First-principles data

Within r2SCAN+rVV10, beta-C2H2O4 is found to have a n(C 2p) per atom summed over filled states of 1.7, a C 2p-band center vs. VBM (occupied states) of -6.04 eV, a n(H 1s) per atom summed over filled states of 0.4, a H 1s-band center vs. VBM (occupied states) of -7.89 eV, a n(O 2p) per atom summed over filled states of 4.6 and an O 2p-band center vs. VBM (occupied states) of -3.76 eV.
Within DFT (r2SCAN), Ga12FeY4 (Im-3m) is found to have a n(Ga 4p) per atom summed over filled states of 2.0 and a normalized first moment of the occupied Ga 4p projected density of states about E_F of -3.37 eV.
Within DFT (r2SCAN), Y6C2OS3 (C2/m) is found to have a n(S 3p) per atom summed over filled states of 4.7 and a normalized first moment of the occupied S 3p projected density of states about E_F of -4.98 eV.
In2CuS4 (Imma) was studied in DFT (r2SCAN), where its n(Cu 3d) per atom summed over filled states equals 9.5, its Cu 3d-band center vs. VBM (occupied states) equals -2.47 eV, its n(In 5s) per atom summed over filled states equals 0.9, its In 5s-band center vs. VBM (occupied states) equals -6.41 eV, its n(In 5p) per atom summed over filled states equals 1.5 and its n(S 3p) per atom summed over filled states equals 4.7.
BaNpO3 (Pnma) was studied in r2SCAN+U, where its n(Ba 5p) per atom summed over filled states equals 5.9, its Ba 5p-band center vs. VBM (occupied states) equals -12.24 eV, its n(Np 6d) per atom summed over filled states equals 1.5, its Np 6d-band center vs. VBM (occupied states) equals -3.74 eV, its n(Np 5f) per atom summed over filled states equals 3.8 and its Np 5f-band center vs. VBM (occupied states) equals -0.83 eV.
Bi3AgBa2 (Pmm2) was studied in r2SCAN+rVV10, where its n(Ba 5p) per atom summed over filled states equals 6.0, its normalized first moment of the occupied Ba 5p projected density of states about E_F equals -14.34 eV, its n(Ag 4d) per atom summed over filled states equals 9.9, its normalized first moment of the occupied Ag 4d projected density of states about E_F equals -5.18 eV, its n(Bi 6s) per atom summed over filled states equals 1.9 and its normalized first moment of the occupied Bi 6s projected density of states about E_F equals -10.95 eV.
Within DFT (r2SCAN), SnY2C (R-3m) is found to have a n(Y 4d) per atom summed over filled states of 1.9, a n(Sn 5s) per atom summed over filled states of 1.5, a normalized first moment of the occupied Sn 5s projected density of states about E_F of -6.96 eV, a n(Sn 5p) per atom summed over filled states of 2.8, a normalized first moment of the occupied Sn 5p projected density of states about E_F of -1.83 eV and a n(C 2p) per atom summed over filled states of 3.4.
Within DFT (r2SCAN), BaIn6Ga2 (P4/mmm) is found to have a n(Ba 5p) per atom summed over filled states of 5.9, a normalized first moment of the occupied Ba 5p projected density of states about E_F of -13.90 eV, a n(In 5s) per atom summed over filled states of 1.2, a normalized first moment of the occupied In 5s projected density of states about E_F of -4.71 eV, a n(In 5p) per atom summed over filled states of 1.8 and a normalized first moment of the occupied In 5p projected density of states about E_F of -3.47 eV.
Within DFT (r2SCAN), ReLa6O12 (R-3) is found to have a n(La 5d) per atom summed over filled states of 1.1, a La 5d-band center vs. VBM (occupied states) of -3.92 eV, a n(La 4f) per atom summed over filled states of 0.2, a La 4f-band center vs. VBM (occupied states) of -2.98 eV, a n(Re 5d) per atom summed over filled states of 4.0 and a Re 5d-band center vs. VBM (occupied states) of -5.87 eV.
Sn2Ca5As6 (Pbam) was studied in r2SCAN+rVV10, where its n(Sn 5s) per atom summed over filled states equals 1.3, its Sn 5s-band center vs. VBM (occupied states) equals -8.51 eV, its n(Sn 5p) per atom summed over filled states equals 2.5, its n(As 4s) per atom summed over filled states equals 1.7, its As 4s-band center vs. VBM (occupied states) equals -10.40 eV and its n(As 4p) per atom summed over filled states equals 4.4.
Au3CuSc4 (R-3m) was studied in DFT (r2SCAN), where its n(Sc 3d) per atom summed over filled states equals 1.9, its normalized first moment of the occupied Sc 3d projected density of states about E_F equals -2.31 eV, its n(Cu 3d) per atom summed over filled states equals 9.7, its normalized first moment of the occupied Cu 3d projected density of states about E_F equals -3.07 eV, its n(Au 5d) per atom summed over filled states equals 9.6 and its normalized first moment of the occupied Au 5d projected density of states about E_F equals -5.32 eV.
Within r2SCAN+rVV10, Ba5As9 (Fdd2) is found to have a n(Ba 5p) per atom summed over filled states of 6.0, a normalized first moment of the occupied Ba 5p projected density of states about E_F of -13.79 eV, a n(As 4s) per atom summed over filled states of 1.7, a normalized first moment of the occupied As 4s projected density of states about E_F of -10.75 eV, a n(As 4p) per atom summed over filled states of 4.0 and a normalized first moment of the occupied As 4p projected density of states about E_F of -2.83 eV.
La2Pd4AuZn3 (P-4m2) was studied in DFT (r2SCAN), where its n(La 5d) per atom summed over filled states equals 2.1, its normalized first moment of the occupied La 5d projected density of states about E_F equals -2.60 eV, its n(La 4f) per atom summed over filled states equals 0.2, its normalized first moment of the occupied La 4f projected density of states about E_F equals -2.09 eV, its n(Pd 4d) per atom summed over filled states equals 9.4 and its normalized first moment of the occupied Pd 4d projected density of states about E_F equals -3.13 eV.
Within DFT (r2SCAN), CsTlTiO3 (Cmcm) is found to have a n(Ti 3d) per atom summed over filled states of 2.0, a Ti 3d-band center vs. VBM (occupied states) of -2.76 eV, a n(O 2p) per atom summed over filled states of 4.9 and an O 2p-band center vs. VBM (occupied states) of -2.21 eV.
Within DFT (r2SCAN), HfZr12Al3 (P4/mmm) is found to have a n(Hf 5d) per atom summed over filled states of 2.9, a normalized first moment of the occupied Hf 5d projected density of states about E_F of -1.46 eV, a n(Zr 4d) per atom summed over filled states of 3.1, a normalized first moment of the occupied Zr 4d projected density of states about E_F of -1.50 eV, a n(Al 3p) per atom summed over filled states of 2.4 and a normalized first moment of the occupied Al 3p projected density of states about E_F of -2.26 eV.
Within DFT (r2SCAN), AlTaPd2 (P4/mmm) is found to have a n(Pd 4d) per atom summed over filled states of 9.2, a normalized first moment of the occupied Pd 4d projected density of states about E_F of -4.24 eV, a n(Ta 5d) per atom summed over filled states of 3.9, a normalized first moment of the occupied Ta 5d projected density of states about E_F of -2.38 eV, a n(Al 3p) per atom summed over filled states of 2.2 and a normalized first moment of the occupied Al 3p projected density of states about E_F of -4.51 eV.
Cm2Ti2O5S2 (I4/mmm) was studied in DFT (r2SCAN), where its n(O 2p) per atom summed over filled states equals 4.8, its O 2p-band center vs. VBM (occupied states) equals -4.06 eV, its n(S 3p) per atom summed over filled states equals 4.6 and its S 3p-band center vs. VBM (occupied states) equals -1.88 eV.
Within r2SCAN+rVV10, PdK2I2Br2 (Pmm2) is found to have a n(K 3p) per atom summed over filled states of 6.0, a K 3p-band center vs. VBM (occupied states) of -12.93 eV, a n(Pd 4d) per atom summed over filled states of 9.1, a Pd 4d-band center vs. VBM (occupied states) of -1.78 eV, a n(I 5p) per atom summed over filled states of 5.4 and an I 5p-band center vs. VBM (occupied states) of -1.69 eV.
Within DFT (r2SCAN), MgHf2Pd9 (P4/mmm) is found to have a n(Hf 5d) per atom summed over filled states of 2.7, a normalized first moment of the occupied Hf 5d projected density of states about E_F of -3.15 eV, a n(Pd 4d) per atom summed over filled states of 9.3 and a normalized first moment of the occupied Pd 4d projected density of states about E_F of -2.86 eV.
Within DFT (r2SCAN), Ru3Zr3Ge2Si (P-62m) is found to have a n(Ge 4p) per atom summed over filled states of 3.0, a normalized first moment of the occupied Ge 4p projected density of states about E_F of -3.50 eV, a n(Si 3p) per atom summed over filled states of 2.7 and a normalized first moment of the occupied Si 3p projected density of states about E_F of -4.30 eV.
Within r2SCAN+U, K4NpO10S2Cl (P2/c) is found to have a n(S 3p) per atom summed over filled states of 1.2, a S 3p-band center vs. VBM (occupied states) of -7.16 eV, a n(Cl 3p) per atom summed over filled states of 5.8, a Cl 3p-band center vs. VBM (occupied states) of -1.68 eV, a n(O 2p) per atom summed over filled states of 4.8 and an O 2p-band center vs. VBM (occupied states) of -3.69 eV.
C10H18Cl4CuN4 (P-1) was studied in r2SCAN+rVV10, where its n(N 2p) per atom summed over filled states equals 3.6, its N 2p-band center vs. VBM (occupied states) equals -6.56 eV, its n(H 1s) per atom summed over filled states equals 0.7, its H 1s-band center vs. VBM (occupied states) equals -5.96 eV, its n(Cu 3d) per atom summed over filled states equals 9.3 and its Cu 3d-band center vs. VBM (occupied states) equals -1.77 eV.
Within r2SCAN+rVV10, MnPdO6 (P1) is found to have a n(Mn 3d) per atom summed over filled states of 4.8, a Mn 3d-band center vs. VBM (occupied states) of -3.51 eV, a n(Pd 4d) per atom summed over filled states of 7.7, a Pd 4d-band center vs. VBM (occupied states) of -4.01 eV, a n(O 2p) per atom summed over filled states of 4.5 and an O 2p-band center vs. VBM (occupied states) of -2.75 eV.
Within r2SCAN+U, MgCeKBr6 (P-31c) is found to have a n(K 3p) per atom summed over filled states of 6.0, a K 3p-band center vs. VBM (occupied states) of -13.08 eV, a n(Ce 5d) per atom summed over filled states of 1.6, a n(Ce 4f) per atom summed over filled states of 1.2, a Ce 4f-band center vs. VBM (occupied states) of -0.13 eV and a n(Br 4p) per atom summed over filled states of 5.5.
Within r2SCAN+rVV10, Tl3Y2CrSe6 (C2/m) is found to have a n(Se 4p) per atom summed over filled states of 4.7 and a Se 4p-band center vs. VBM (occupied states) of -2.88 eV.
Within DFT (r2SCAN), Ga3Co2Hf (P6/mmm) is found to have a n(Ga 4p) per atom summed over filled states of 2.4 and a normalized first moment of the occupied Ga 4p projected density of states about E_F of -4.37 eV.
SnSr3N (C2/m) was studied in r2SCAN+rVV10, where its n(Sn 5s) per atom summed over filled states equals 1.7, its Sn 5s-band center vs. VBM (occupied states) equals -6.50 eV, its n(Sn 5p) per atom summed over filled states equals 3.9, its Sn 5p-band center vs. VBM (occupied states) equals -0.99 eV, its n(N 2p) per atom summed over filled states equals 4.8 and its N 2p-band center vs. VBM (occupied states) equals -1.41 eV.
Sc3LiNa2Se6 (C2/m) was studied in DFT (r2SCAN), where its n(Sc 3d) per atom summed over filled states equals 1.6, its n(Se 4p) per atom summed over filled states equals 4.9 and its Se 4p-band center vs. VBM (occupied states) equals -2.13 eV.
ordered Rb0.75Na0.25Pb (Cmcm) was studied in DFT (r2SCAN), where its n(Rb 4p) per atom summed over filled states equals 6.0, its Rb 4p-band center vs. VBM (occupied states) equals -12.94 eV, its n(Pb 6s) per atom summed over filled states equals 1.7, its Pb 6s-band center vs. VBM (occupied states) equals -8.03 eV, its n(Pb 6p) per atom summed over filled states equals 2.9 and its Pb 6p-band center vs. VBM (occupied states) equals -1.46 eV.
Within DFT (r2SCAN), Pt3Ru2V3 (Immm) is found to have a n(V 3d) per atom summed over filled states of 3.8, a normalized first moment of the occupied V 3d projected density of states about E_F of -2.03 eV, a n(Ru 4d) per atom summed over filled states of 7.3, a normalized first moment of the occupied Ru 4d projected density of states about E_F of -2.84 eV, a n(Pt 5d) per atom summed over filled states of 8.9 and a normalized first moment of the occupied Pt 5d projected density of states about E_F of -4.16 eV.
URb2Se3S (Immm) was studied in r2SCAN+rVV10, where its n(Rb 4p) per atom summed over filled states equals 6.0, its Rb 4p-band center vs. VBM (occupied states) equals -10.49 eV, its n(U 6d) per atom summed over filled states equals 3.0, its n(U 5f) per atom summed over filled states equals 2.8, its U 5f-band center vs. VBM (occupied states) equals -1.44 eV and its n(Se 4p) per atom summed over filled states equals 4.5.
Within r2SCAN+rVV10, TlHgScBr6 (P312) is found to have a n(Tl 6s) per atom summed over filled states of 2.0, a Tl 6s-band center vs. VBM (occupied states) of -3.39 eV, a n(Tl 6p) per atom summed over filled states of 0.8, a n(Hg 5d) per atom summed over filled states of 10, a Hg 5d-band center vs. VBM (occupied states) of -5.86 eV and a n(Sc 3d) per atom summed over filled states of 1.5.